Computed values

Formula & Space group & System & Theory & Remark & Result \\
\hline
m-hafnium dioxide & - & H_i-Nb_Hf, in its lowest form at each charge & DFT (r2SCAN) & not checked against measurements & trace of the relaxation volume tensor for q = -1, E_F at the VBM 2.4 Å3; relaxation volume ΔV_rel of the -1 charge state, Fermi energy at the conduction band edge 1.5 Å3 \\
silicon & #227 & substitutional Pt on the Si site at the 90° Shockley partial dislocation, Burgers vector 1/6⟨112⟩, line along ⟨110⟩, glide plane (111), core structure: glide set, with the single-period reconstruction, one defect per 15.4 Å of line & DFT (r2SCAN) & not checked against measurements & bulk defect level (+1/0) above E_v 0.25 eV; bulk defect level (0/-1) above E_v 0.66 eV \\